crystal  system  theory  areal ballistic conductance for transport normal to the (001) plane [×10¹⁵ S/m²]  areal ballistic conductance for transport normal to the (100) plane [×10¹⁵ S/m²]  areal ballistic conductance for transport normal to the (110) plane [×10¹⁵ S/m²]  areal ballistic conductance for transport normal to the (101) plane [×10¹⁵ S/m²]  areal ballistic conductance for transport normal to the (111) plane [×10¹⁵ S/m²]
D022 NbGa3  structure optimized with r2SCAN  r2SCAN with spin–orbit coupling  0.126  0.121  0.119  0.127  0.123